{"compound": "MnGa", "space_group": "P2_13", "system": "external pressure of 15 GPa", "method": "LDA", "electronic density of states near the Fermi level (within about 0.2 eV) [states/eV per atom]": 0.930, "degree of spin polarisation around E_F [%]": -15.86, "maximum local spin moment [μB]": 1.876}
{"compound": "PdAu2Zn2", "space_group": "R-3m", "system": "ε_biax = -1.5% in the (0001) plane", "method": "r2SCAN", "electronic density of states near the Fermi level (within about 0.2 eV) [states/eV per atom]": 0.209, "strain energy per atom [meV atom⁻¹]": 5.198, "mean in-plane stress σ_∥ (positive = tensile) [GPa]": -3.597}
{"compound": "Pt2B", "space_group": "P6_3/mmc", "system": "ε_biax = +0.75% in the (0001) plane", "method": "HISS+SOC", "electronic density of states near the Fermi level (within about 0.2 eV) [states/eV per atom]": 0.471, "strain energy per atom [meV atom⁻¹]": 1.750, "mean in-plane stress σ_∥ (positive = tensile) [GPa]": 2.723}
{"compound": "Hf2AlN", "space_group": "P6_3/mmc", "system": "in the Ti2AlN lattice", "method": "r²SCAN-L", "electronic density of states near the Fermi level (within about 0.2 eV) [states/eV per atom]": 0.328}
{"compound": "Sr2Cu", "space_group": "Fm-3m", "method": "PBEsol", "remark": "doubtful: the average over energy may be far from the value at the Fermi level itself, and can even change the other way", "electronic density of states near the Fermi level (within about 0.2 eV) [states/eV per atom]": 1.063}
{"compound": "CoCu3", "space_group": "R-3m", "method": "OFR2", "electronic density of states near the Fermi level (within about 0.2 eV) [states/eV per atom]": 0.537, "⟨v_F⟩ [10⁵ m/s]": 5.009, "degree of spin polarisation around E_F [%]": -41.93, "maximum local spin moment [μB]": 1.702}
{"compound": "Pb2GeSn", "space_group": "Pmm2", "system": "external pressure of 3 GPa", "method": "PBEsol", "electronic density of states near the Fermi level (within about 0.2 eV) [states/eV per atom]": 0.221}
{"compound": "TiMo2Cr", "space_group": "P4/mmm", "method": "MS0", "electronic density of states near the Fermi level (within about 0.2 eV) [states/eV per atom]": 0.770, "⟨v_F⟩ [10⁵ m/s]": 5.145}
{"compound": "CaAg2In", "space_group": "Fm-3m", "method": "N12-SX", "electronic density of states near the Fermi level (within about 0.2 eV) [states/eV per atom]": 0.340, "⟨v_F⟩ [10⁵ m/s]": 9.900}
{"compound": "TaNb2Mo", "space_group": "Immm", "system": "in the HfNb2Mo lattice", "method": "LDA (VWN)", "electronic density of states near the Fermi level (within about 0.2 eV) [states/eV per atom]": 1.023, "⟨v_F⟩ [10⁵ m/s]": 4.448}
{"compound": "ScZrV2P2", "space_group": "I4mm", "method": "HSE06", "electronic density of states near the Fermi level (within about 0.2 eV) [states/eV per atom]": 0.290}
{"compound": "La2ZnSn", "space_group": "Pmm2", "method": "SOGGA", "remark": "doubtful: it relaxed to a cell whose proportions differ from the given one's by over 8%", "electronic density of states near the Fermi level (within about 0.2 eV) [states/eV per atom]": 0.438, "⟨v_F⟩ [10⁵ m/s]": 3.041}
{"compound": "ZrTiN2", "space_group": "R-3m", "method": "r2SCAN", "electronic density of states near the Fermi level (within about 0.2 eV) [states/eV per atom]": 0.392, "⟨v_F⟩ [10⁵ m/s]": 6.817, "ħω_p (directional average) [eV]": 7.422, "ħω_p,ab [eV]": 7.365, "unscreened plasma frequency along c [eV]": 7.535, "ρ_0λ averaged over transport directions [10⁻¹⁶ Ω m²]": 7.026}
{"compound": "Zr2CuH2", "space_group": "I4/mmm", "system": "on the lattice of Zr2PdH2", "method": "revTPSS", "electronic density of states near the Fermi level (within about 0.2 eV) [states/eV per atom]": 0.702}
{"compound": "NbRhPtPd", "space_group": "I-4m2", "system": "on the lattice of NbRhPtCu", "method": "HSE06", "electronic density of states near the Fermi level (within about 0.2 eV) [states/eV per atom]": 0.437, "⟨v_F⟩ [10⁵ m/s]": 5.051}
{"compound": "NbRuCo2", "space_group": "P4/mmm", "system": "[001]–[110] shear strain: +3%", "method": "LDA", "electronic density of states near the Fermi level (within about 0.2 eV) [states/eV per atom]": 1.023, "⟨v_F⟩ [10⁵ m/s]": 3.375, "strain energy per atom [meV atom⁻¹]": 6.511, "τ [GPa]": 5.704}